Computed values

| Crystal | Space group | Case | Theory | Remark | Surface formation energy [J/m²] | measured |
|---|---|---|---|---|---|---|
| orthorhombic TaW2 (001) | Fmmm, orthorhombic | thickness t = 13.5 Å | rev-vdW-DF2 | doubtful: it includes the strain energy of another functional's geometry | 3.5 | - |
| WMoGe2Si2 | Cmmm | (010) surface, 16.2 Å film | DFT-PBE | - | 1.7 | - |
| orthorhombic HfGe2 (001) | Cmcm, orthorhombic | thickness t = 3.8 Å | vdW-DF | doubtful: it includes the strain energy of another functional's geometry | 1.0 | - |
| alpha-Ti (0001) | - | thickness t = 9.2 Å | DFT (LDA) | - | 2.2 | Ti (P63/mmc): mean surface energy = 1.7 J/m² |
| NiSi | Pmmn | (001) surface, 9.4 Å film | PET-OMat-S (machine-learned potential) | - | 1.9 | - |
| AuSn2 | Pbca | (100) surface, 6.9 Å film | DFT-PBEsol | - | 0.7 | - |
| monoclinic IrPtSi2 (010) | P2_1/m, monoclinic | thickness t = 7.2 Å | LDA (VWN) | doubtful: it includes the strain energy of another functional's geometry | 2.2 | - |
| tetragonal TiTaRu2 (110) | P4/mmm, tetragonal | thickness t = 4.3 Å | DFT-PBEsol | - | 2.5 | - |
| CuNiAl | I4mm | (100) surface, 5.9 Å film | DFT-PBEsol | doubtful: it includes the strain energy of another functional's geometry | 2.1 | - |
| hexagonal CaGa2P2 (11-20) | P6_3/mmc, hexagonal | thickness t = 7.7 Å | DFT-PBE | - | 0.8 | - |
| trigonal Ti2TaW3 (11-20) | P3m1, trigonal | thickness t = 4.5 Å | EAM (force field) | - | 1.9 | - |
| fluorite-type SrCl2 (111) | Fm-3m, cubic | thickness t = 4.0 Å | PBE+D4 | - | 0.3 | - |
| Na2HgO2 | I4/mmm | (110) surface, 4.9 Å film | DFT-PBE | - | 0.2 | - |
| orthorhombic Ta2WCN2 (010) | Amm2, orthorhombic | thickness t = 8.8 Å | MACE-MPA-0 (machine-learned potential) | - | 2.4 | - |
| Cu3Sn | P63/mmc | (0001) surface, 6.4 Å film | BLYP | - | 0.8 | - |
| orthorhombic Cu2MnSn (001) | Cmcm, orthorhombic | thickness t = 6.5 Å | MACE-MPA-0 (machine-learned potential) | - | 0.9 | - |